First-principles data

According to PBEsol on r2SCAN+rVV10 geometries, a t-ZrO2 (101) slab in vacuum (P42/nmc, 6 cation layers) (3.6 × 3.6 × 5.2 Å cell setting, adsorbate-free, 2 Zr-site Nd dopant(s) and 1 vacant O site(s) per 45 Å² cell, dopants at mid-thickness) (remark: not checked against measurements; the doped film is only metastable; includes a rearrangement of a face) has a solution energy (taking up hexagonal Nd2O3 and giving off monoclinic ZrO2) of -0.135 eV per Nd and a magnitude of the change on doping in the vacuum-level step of 0.48 eV.
At the LDA on r2SCAN+rVV10 geometries level, an unsupported (100) nanosheet comprising 6 cationic layers of orthorhombic Pca21-Hf0.5Zr0.5O2 (P ∥ c, alternating Hf/Zr planes, 1×2 supercell, unpassivated, 2 Nd_Hf + 1 V_O per 51 Å² cell, dopants in the subsurface cation layer of the face with the lower pre-doping vacuum level) (remark: not checked against measurements; the doped film is only metastable) shows a solution energy (taking up hexagonal Nd2O3 and giving off monoclinic HfO2) of 0.553 eV per Nd and a change on doping in the vacuum-level step (face with the higher vacuum level before doping minus face with the lower vacuum level before doping) of 0.78 eV.